DFT results

At the GGA-PBE level, Cr substituting for W in W [Im-3m] (1 in 32) shows a lattice parameter a of 3.175 Å, an average nearest-neighbor distance at the 8-coordinate dopant site of 2.724 Å and a ΔV/V (per-atom volumes) of -0.738 %.
At the revPBE level, the (001) surface plane of scheelite hafnium germanate (t_film = 10.6 Å) shows an EA of 3.77 eV.
At the GGA-PBE level, a two-dimensional structure of Cd2MgZnCl8 shows an average nearest-neighbour interatomic distance of 2.548 Å, a vertical distance between the top and bottom atoms of 2.980 Å, a lattice parameter a of 3.760 Å, a lattice parameter b of 13.07 Å, a mean nearest-neighbour (NN) distance of zinc for a coordination number of 6 of 2.513 Å and a mean nearest-neighbour (NN) distance of magnesium for a coordination number of 6 of 2.536 Å.
According to GGA-PBEsol, W2Co2BAs [No. 31] has a volume per atom of 11.6 Å^3/atom.